Formula & Symmetry & Method & Remark & Highest-frequency Γ mode without LO–TO splitting [cm^-1] \\
\hline
ZrTiFe2 & P4/mmm & EAM (force field) & without LO-TO splitting & 261 \\
Cr$_{2}$NiB$_{2}$ & Immm, no. 71 & MACE-MPA-0 (machine-learned potential) & without LO-TO splitting & 820 \\
YPdNiIn & F-43m & PBEsol & without LO-TO splitting & 186 \\
NbWMo$_{2}$C$_{2}$ & P2$_{1}$, no. 4 & PBEsol & without LO-TO splitting & 735 \\
CsTlO$_{2}$ & R-3m, no. 166 & MACE-MPA-0+D3(BJ) (machine-learned potential) & without LO-TO splitting & 380 \\
Pd2Cu7 & P-31m & MEAM (force field) & without LO-TO splitting & 233 \\
Y$_{3}$PTe$_{2}$ & P-3m1, no. 164 & PET-OMat-S (machine-learned potential) & without LO-TO splitting & 285 \\
RuFeIrSi & F-43m, no. 216 & PBEsol & without LO-TO splitting & 284 \\